Simulation summary

Zn5S3SeTe in Imm2 by PBEsol → G_Hill 30.37 GPa, isotropic Young's modulus in the Voigt–Reuss–Hill (VRH) scheme 79.41 GPa, Poisson's ratio (Voigt–Reuss–Hill average) 0.307, polycrystalline P-wave velocity 4.729 km s⁻¹, vt (polycrystal) 2.495 km s⁻¹